Calculated properties

Cu2CdTiTe4 in I-42m, -1% uniaxial strain along [110]; PBE; average strain perpendicular to the loading direction 0.352 %
Ti4ZrN5 in R-3m, rhombohedral, +1% uniaxial deformation along [0001]; PBEsol; average strain perpendicular to the loading direction -0.283 %
Al4IrPt3 in R3, rhombohedral, +1% uniaxial deformation along [0001]; PBEsol; average strain perpendicular to the loading direction -0.341 %
Ga6In2Se5S3 in P3m1, trigonal, -1.6% uniaxial deformation along [11-20]; PBE+D3(BJ); average strain perpendicular to the loading direction 0.366 %
Ge2InSbTe5 in P3m1, +0.8% uniaxial strain along [1-100]; r²SCAN+rVV10; average strain perpendicular to the loading direction -0.284 %
SnZnCu2S4 in I-42m, tetragonal, -2% uniaxial deformation along [001]; PBE; average strain perpendicular to the loading direction 0.766 %
Li8GeO6 in P63cm, -0.5% uniaxial strain along [1-100]; PBEsol; average strain perpendicular to the loading direction 0.120 %
Ge7Si3 in R3m, rhombohedral, +4.5% uniaxial deformation along [0001]; PBE; average strain perpendicular to the loading direction -0.550 %
clinoenstatite-type MgGeO3, +4.5% uniaxial deformation along [001]; PBE; average strain perpendicular to the loading direction -0.925 %
CuPt-ordered AlGaAs2 in R3m, rhombohedral, -0.75% uniaxial deformation along [0001]; PBEsol; average strain perpendicular to the loading direction 0.158 %
C11b AlCr2 in I4/mmm, tetragonal, +1% uniaxial deformation along [110]; PBE; average strain perpendicular to the loading direction -0.230 %
FeAlNi2 in P4/mmm, tetragonal, +3% uniaxial deformation along [001]; PBE; average strain perpendicular to the loading direction -1.268 %